Calculated properties

monoclinic ordered Ta₀.₇₅Nb₀.₂₅C (C2/m) by PET-MAD-S 1.6 (machine-learned potential) → lowest optical phonon at the zone centre (negative if imaginary) 40.32 cm⁻¹
Hf2ZrS6 (C2/m) by PET-OMAD-S+D3(BJ) (machine-learned potential) → lowest optical phonon at the zone centre (negative if imaginary) 58.76 cm⁻¹
ScZnAlO4 (R3m) by rigid-ion Morse (force field) → lowest optical phonon at the zone centre (negative if imaginary) -180.8 cm⁻¹
orthorhombic VWGe₂Si₂ (Cmmm) by PET-OMat-S (machine-learned potential) → lowest optical phonon at the zone centre (negative if imaginary) 127.4 cm⁻¹
hexagonal Zr₄AlPb (P6̄m2) by EAM (force field) → lowest optical phonon at the zone centre (negative if imaginary) -67.85 cm⁻¹
Ga2AlNP2 (Cm) by DFT-PBE → lowest optical phonon at the zone centre (negative if imaginary) 111.4 cm⁻¹
hexagonal NbMoN₂ (P6₃/mmc) by MACE-MPA-0 (machine-learned potential) → lowest optical phonon at the zone centre (negative if imaginary) 88.65 cm⁻¹
TiTaNbC3 (P3m1) by PET-MAD-S 1.6 (machine-learned potential) → lowest optical phonon at the zone centre (negative if imaginary) 103.4 cm⁻¹
PdPtSi2 (Pmn21) by DFT-PBE → lowest optical phonon at the zone centre (negative if imaginary) 53.94 cm⁻¹
orthorhombic Ti₂N₂O (Cmc2₁) by DFT-PBEsol → lowest optical phonon at the zone centre (negative if imaginary) 106.7 cm⁻¹
orthorhombic PtPdGeSi (Pmn2₁) by MACE-MPA-0 (machine-learned potential) → lowest optical phonon at the zone centre (negative if imaginary) 52.78 cm⁻¹
orthorhombic ordered TaAs₀.₅P₀.₅ (Imm2) by DFT-PBE → lowest optical phonon at the zone centre (negative if imaginary) 126.4 cm⁻¹
orthorhombic ordered CrAs₀.₅Sb₀.₅ (Pmn2₁) by PET-OMat-S (machine-learned potential) → lowest optical phonon at the zone centre (negative if imaginary) 57.31 cm⁻¹
tetragonal Fe₂CoPd (P4/mmm) by DFT-PBE → lowest optical phonon at the zone centre (negative if imaginary) 111.9 cm⁻¹
orthorhombic InAl₄P₃As₂ (Imm2) by MACE-MPA-0 (machine-learned potential) → lowest optical phonon at the zone centre (negative if imaginary) 64.01 cm⁻¹
orthorhombic PdNiGeSi (Pmm2) by MACE-MPA-0 (machine-learned potential) → lowest optical phonon at the zone centre (negative if imaginary) 111.3 cm⁻¹